Compound, Case, Method, Remark, Result
"(0001)-oriented AlN with three-quarters of a monolayer of fluorine atoms, referenced to the topmost aluminum layer", "surface Al atom (bonded to F and 3 N; 1.7 Å below the adsorbate-free surface's top heavy atom) beside intact adsorbed GaMe3, adsorbate coverage of 1.00 per nm²", r²SCAN ΔSCF on r²SCAN+rVV10 geometries, "its lab check passed, but had no case like this; the slab has an unscreened polarization field; the slab's own field lowers the top's lines by roughly 0.55 eV against the substrate's; its calibration, in a metal, may not carry over; at best metastable, as a reacted form is lower; a bond of the surface opens", binding energy E_b of the aluminum 2p3/2 level with respect to the vacuum level of the surface without adsorbates (calibrated to one measured line) 79.60 eV
amorphous Al2O3 with a surface fluorine density of 7.2 nm⁻², "surface Al atom (bonded to 2 F and 2 O, and to F of the adsorbate; 1.0 Å below the adsorbate-free surface's top heavy atom) beside reacted F2 (split into 2 × F (on Al)), adsorbate coverage of 0.90 per nm²", HSE06 ΔSCF on r²SCAN+rVV10 geometries, "its lab check passed, but had no case like this; one small patch, and a learned potential made the glass; the surface is metastable, as it has a lower form; its calibration, in a metal, may not carry over; other products may be lower", binding energy E_b of the aluminum 2p3/2 level with respect to the vacuum level of the surface without adsorbates (calibrated to one measured line) 81.57 eV
adsorbate-free Al (111) facet, "surface Al atom (bonded to 7 Al, and to Cl and W of the adsorbate; 0.3 Å above the adsorbate-free surface's top heavy atom) beside intact adsorbed WCl5, adsorbate coverage of 0.91 per nm²", PBEsol ΔSCF on r²SCAN+rVV10 geometries, "its lab check passed, but had no case like this; may be in another magnetic state", "Al 2p3/2 BE (vs. E_F, one-point calibration to experiment) 73.06 eV; aluminum 2p3/2 core-electron binding energy shift (ΔCEBE) from the same level in the substrate 0.42 eV"
(2×2)-O_fcc/Ir(111) at θ_O = 0.25, "Al atom (in C3H9AlN; bonded to N, and to O and 2 Ir of the surface) of reacted AlH3(NMe3) (split into C3H11AlN (on Ir and O) and H (on Ir)), adsorbate coverage of 0.98 per nm²", PBEsol ΔSCF on r²SCAN+rVV10 geometries, "its lab check passed, but had no case like this; its calibration, in a metal, may not carry over; other products may be lower", "Al 2p3/2 BE (vs. E_F, one-point calibration to experiment) 73.00 eV"